formula & symmetry & case & theory & result \\
\hline
trigonal BaSi$_{2}$ & - & +1.5% equibiaxial strain in (11-20), other strain components zero & PBEsol & near-Fermi-level density of states (DOS, window half-width ≈ 0.2 eV) 0.358 states/eV per atom; mean Fermi speed 5.789 10⁵ m/s; ΔE vs. the undeformed cell 4.284 meV atom⁻¹; mean biaxial stress (tension positive) 1.832 GPa \\
CoPtPdNi$_{5}$ intermetallic & P4/mmm & - & MS0 & near-Fermi-level density of states (DOS, window half-width ≈ 0.2 eV) 0.896 states/eV per atom; spin polarization around the Fermi energy -61.34 %; largest local magnetic moment (spin contribution) 2.015 μB \\
CuGaTe2 & Pm & - & r2SCAN+D3(BJ) & near-Fermi-level density of states (DOS, window half-width ≈ 0.2 eV) 0.022 states/eV per atom \\
lanthanum gold zinc silicide LaAuZn$_{2}$Si & Imm2 & - & HSE06 & near-Fermi-level density of states (DOS, window half-width ≈ 0.2 eV) 0.278 states/eV per atom \\
RuCu$_{3}$Al$_{6}$ intermetallic & P3m1 & - & PBEsol & near-Fermi-level density of states (DOS, window half-width ≈ 0.2 eV) 0.205 states/eV per atom \\
niobium chromium molybdenum boride Nb$_{4}$CrMoB$_{4}$ & P4/m & fixed Nb$_{4}$CrFeB$_{4}$ cell & LDA & near-Fermi-level density of states (DOS, window half-width ≈ 0.2 eV) 0.323 states/eV per atom \\
NiAs-type NbS & - & -2.25% [11-20] uniaxial strain, lateral dimensions fixed & rMGGAC & near-Fermi-level density of states (DOS, window half-width ≈ 0.2 eV) 0.633 states/eV per atom; mean Fermi speed 5.711 10⁵ m/s \\
TaPd$_{2}$Cu intermetallic & P4/mmm & - & PBEsol+SOC & near-Fermi-level density of states (DOS, window half-width ≈ 0.2 eV) 0.587 states/eV per atom; mean Fermi speed 4.554 10⁵ m/s \\
MoNi5Al4 & P4/mmm & +0.5% biaxial strain in the (001) plane & MS2 & near-Fermi-level density of states (DOS, window half-width ≈ 0.2 eV) 0.614 states/eV per atom \\
P4Te3 & R-3m & - & MS-B86bl & near-Fermi-level density of states (DOS, window half-width ≈ 0.2 eV) 0.171 states/eV per atom \\
Sm$_{2}$Cu$_{2}$In intermetallic & Cmmm & - & PBEsol & near-Fermi-level density of states (DOS, window half-width ≈ 0.2 eV) 3.971 states/eV per atom; spin polarization around the Fermi energy 86.03 %; largest local magnetic moment (spin contribution) 5.456 μB \\
Ti5Co4Al & P4/mmm & - & rMS-RPBEl & near-Fermi-level density of states (DOS, window half-width ≈ 0.2 eV) 0.730 states/eV per atom; spin polarization around the Fermi energy 34.63 %; largest local magnetic moment (spin contribution) 1.097 μB \\